First-principles data

compound, symmetry, system, functional, remark, result, lab value
NbMoTe₄, "P6̄m2, No. 187", "Sb_{Te} center (next to 3 Mo), 25% Sb doping, +2.4% biaxial strain in the (0001) plane", rev-vdW-DF2, doubtful, electronic density of states near the Fermi level (within about 0.4 eV) 0.836 states/eV per atom, -
gamma-TiCu, P4/nmm, "(001) surface, 5.8 Å film", LDA, -, electron work function 3.6 eV, -
dicadmium stannate (Cd₂SnO₄), -, "(010) surface slab, t ≈ 10 Å, outermost Cd atoms replaced with Zn", HSE06, -, theoretical energy gap 2.5 eV, -
HgZnSeTe, P3m1, "(11-20) surface, 8.5 Å film", LDA, -, γ_surf 0.2 J m-2, -
InGaAlN3, P3m1, "(11-20) surface, 9.8 Å film", PBEsol, -, ionization potential 5.4 eV, -
wurtzite CdO, P63mc, "(11-20) surface, 5.5 Å film", HSEsol, -, EA 4.6 eV, -
Hf₄Al₃, "Cmmm, No. 65", -, PBEsol, -, electronic density of states near the Fermi level (within about 0.4 eV) 0.493 states/eV per atom, -
VSeO₄, "P2₁/c, No. 14", "neutral Vac_{Se} center, 48-atom simulation cell, with respect to the elemental phases", r2SCAN+D3(BJ), doubtful: it includes the strain energy of another functional's geometry, energy of formation 1.0 eV, -
Si5C3, P-43m, "neutral C vacancy, 32-atom cell, C-rich", PBEsol, -, energy of formation -0.7 eV, -
CsSrBr3, Pnma, "(100) surface, 4.2 Å film", PBE+D4, -, ionization potential 6.1 eV, -
γ-nickel, -, -, PBEsol, -, lattice parameter a 3.464 Å; crystal density 9.377 g/cm3; avg. NN distance rNN 2.450 Å; shortest interatomic distance d_min 2.450 Å, "a = 3.52 Å (cubic, 300 K), density = 8.9 g/cm³ (fibre)"
SnGeO₄(100) slab, "I4̄m2, No. 119", film 3.9 angstroms in thickness, HSE06@PBE, -, EA 5.0 eV, -
TiRhCl6, C2, "sheet, 2 layers", LDA, -, EA 5.4 eV, -
ZrTiSi₄, "F222, No. 22", -, PBE, -, cell volume per atom 15 Å3/atom, -
GeSiP2, Cm, "(010) surface, 6.9 Å film", LDA, -, theoretical energy gap 0.3 eV, -
bismuth tellurium iodide (BiTeI), "P3m1, No. 156", "2D slab, 2-layer", HSE06@PBE, -, theoretical minimum direct band gap 1.898 eV, bulk BiTeI (P-3m1): band gap = 0.38 eV